Simulation summary

Calculations on ScSbSe$_{2}$Te in R3m, no. 160 with DFT (LDA) yield a calculated band-gap energy of 0.0 eV.
With HSE06@PBE, we obtain for CuPt-ordered Ga$_{0.5}$Al$_{0.5}$As in R3m, no. 160 a calculated band-gap energy of 1.4 eV.